Q: What does r2SCAN meta-GGA give for the point defect Cr_B in Al₇BN₈ (Cm) (an ordered alloy)?
A: The Bader charge on Cr for defect charge state q = +3 is 1.91 e, the Bader charge on Cr for defect charge state q = +2 is 1.85 e, the Bader charge on Cr for defect charge state q = +1 is 1.76 e, the Bader charge on Cr for defect charge state q = 0 is 1.60 e, the Bader charge on Cr for defect charge state q = -1 is 1.29 e and the Bader charge on Cr for defect charge state q = -2 is 0.87 e.